Calculated properties

ωB97X-D3(BJ) predicts that gaseous Co(allyl)(CO)⁺ (doublet, cation of: (allyl)(carbonyl)cobalt) has a zero-point vibrational energy of 2.146 eV.
ωB97X-D3(BJ) predicts that gaseous Fe(O2CH)⁻ (quintet, anion of: (formato)iron) has a zero-point vibrational energy of 0.611 eV, an ω_min (harmonic) of 57 cm-1 and a highest harmonic frequency ω_max of 2893 cm-1.
ωB97X-D3(BJ) predicts that gaseous CF3CH2I (name: 1,1,1-trifluoro-2-iodoethane) has a zero-point vibrational energy of 1.174 eV, an ω_min (harmonic) of 83 cm-1 and a highest harmonic frequency ω_max of 3219 cm-1.
ωB97X-D3(BJ) gives gaseous B(OH)⁺ (doublet, cation of: hydroxoboron) a zero-point vibrational energy of 0.378 eV.
ωB97X-D3(BJ) predicts that gaseous HNC (name: hydrogen isocyanide) has a zero-point vibrational energy of 0.431 eV.
ωB97X-D3(BJ) gives gaseous Al(SiH3)3 (name: tris(silyl)aluminium) a zero-point vibrational energy of 2.018 eV.
ωB97X-D3(BJ) gives gaseous InCl2(NH2) (name: amidodichloroindium) a zero-point vibrational energy of 0.748 eV, an ω_min (harmonic) of 92 cm-1 and a highest harmonic frequency ω_max of 3696 cm-1.
ωB97X-D3(BJ) predicts that gaseous GaMe(iPr) (name: isopropyl(methyl)gallium) has a zero-point vibrational energy of 3.491 eV.
ωB97X-D3(BJ) gives gaseous SiCl2(thf)⁻ (doublet, in loosely held pieces, anion of: dichloro(tetrahydrofuran)silicon) a zero-point vibrational energy of 3.296 eV.
ωB97X-D3(BJ) predicts that gaseous guan⁻ (singlet, anion of: the neutral radical of the N,N'-diisopropyl-2-dimethylamidoguanidinato ligand) has a zero-point vibrational energy of 7.798 eV.
ωB97X-D3(BJ) predicts that gaseous W(C2Me2)(CO)4 (name: (2-butyne)tetracarbonyltungsten) has a zero-point vibrational energy of 3.267 eV.
ωB97X-D3(BJ) predicts that gaseous AlH2(nPr)⁻ (doublet, anion of: dihydrido(propyl)aluminium) has a zero-point vibrational energy of 2.841 eV.
ωB97X-D3(BJ) gives gaseous ZnH(SMe) (name: hydrido(methanethiolato)zinc) a zero-point vibrational energy of 1.240 eV, an ω_min (harmonic) of 95 cm-1 and a highest harmonic frequency ω_max of 3166 cm-1.
ωB97X-D3(BJ) gives gaseous Zn(iBu)⁺ (singlet, cation of: isobutylzinc) a zero-point vibrational energy of 3.297 eV.
ωB97X-D3(BJ) predicts that gaseous HfCpH3⁺ (doublet, rearranged, cation of: (cyclopentadienyl)trihydridohafnium) has a zero-point vibrational energy of 2.870 eV.
ωB97X-D3(BJ) predicts that gaseous As(OMe)2⁻ (singlet, anion of: dimethoxoarsenic) has a zero-point vibrational energy of 2.251 eV.
ωB97X-D3(BJ) gives gaseous GaMe3(OH2) (name: aquatrimethylgallium) a zero-point vibrational energy of 3.578 eV.
ωB97X-D3(BJ) gives gaseous SbO(OH)2⁻ (singlet, anion of: dihydroxooxoantimony) a zero-point vibrational energy of 0.787 eV, an ω_min (harmonic) of 171 cm-1 and a highest harmonic frequency ω_max of 3825 cm-1.
ωB97X-D3(BJ) gives gaseous GaCl3(PH3)⁻ (doublet, in loosely held pieces, anion of: trichloro(phosphine)gallium) a zero-point vibrational energy of 0.783 eV, an ω_min (harmonic) of 29 cm-1 and a highest harmonic frequency ω_max of 2492 cm-1.
ωB97X-D3(BJ) predicts that gaseous In(tBu)3 (name: tris(tert-butyl)indium) has a zero-point vibrational energy of 9.894 eV.
ωB97X-D3(BJ) gives gaseous RhCp(CO)(PF3)⁻ (doublet, anion of: carbonyl(cyclopentadienyl)(trifluorophosphine)rhodium) a zero-point vibrational energy of 2.719 eV.
ωB97X-D3(BJ) predicts that gaseous Ga(OAc)2⁺ (singlet, cation of: bis(acetato)gallium) has a zero-point vibrational energy of 2.841 eV.
ωB97X-D3(BJ) predicts that gaseous SiClI2⁻ (singlet, anion of: chlorodiiodosilyl radical) has a zero-point vibrational energy of 0.085 eV.
ωB97X-D3(BJ) predicts that gaseous NiH(acac)⁺ (doublet, cation of: (acetylacetonato)hydridonickel) has a zero-point vibrational energy of 3.282 eV.
ωB97X-D3(BJ) gives gaseous InMe2(Me-amd)⁺ (doublet, cation of: (N,N'-dimethylacetamidinato)dimethylindium) a zero-point vibrational energy of 5.497 eV.
ωB97X-D3(BJ) gives gaseous AlBr3(SMe2)⁻ (doublet, in loosely held pieces, anion of: tribromo(dimethyl sulfide)aluminium) a zero-point vibrational energy of 2.008 eV.
ωB97X-D3(BJ) predicts that gaseous TiCl3(NSi2H6)⁺ (doublet, cation of: trichloro(disilylamido)titanium) (remark: the ion is at best metastable) has a zero-point vibrational energy of 1.651 eV.
ωB97X-D3(BJ) predicts that gaseous AlCl(NH3) (name: amminechloroaluminium) has a zero-point vibrational energy of 1.063 eV, an ω_min (harmonic) of 85 cm-1 and a highest harmonic frequency ω_max of 3614 cm-1.
ωB97X-D3(BJ) gives gaseous RhFCl (name: chlorofluororhodium) a zero-point vibrational energy of 0.078 eV.
ωB97X-D3(BJ) gives gaseous FeCp⁺ (quintet, cation of: (cyclopentadienyl)iron) a zero-point vibrational energy of 2.277 eV.
ωB97X-D3(BJ) gives gaseous SiCl2(OiPr)⁻ (singlet, anion of: dichloro(isopropoxo)silicon) a zero-point vibrational energy of 2.771 eV.
ωB97X-D3(BJ) gives gaseous MgCl(OSiMe3) (name: chloro(trimethylsiloxo)magnesium) a zero-point vibrational energy of 3.190 eV.